DFT results

clean m-ZrO2(-111), surface Zr atom (bonded to 7 O, and to O of the adsorbate; 1.5 Å below the adsorbate-free surface's top heavy atom) beside intact adsorbed O3, coverage 0.75 per nm²; PBEsol ΔSCF on r2SCAN+rVV10 geometries (remark: its lab check passed, but had no case like this; less sure for a transition metal in a compound); ΔEB(Zr 3d5/2) relative to the substrate line: 0.00 eV